DFT results

rhombohedral Al<sub>2</sub>SbAs in R-3m; PET-OMat-S (machine-learned potential); lowest optical phonon at the zone centre (negative if imaginary): 39.60 cm⁻¹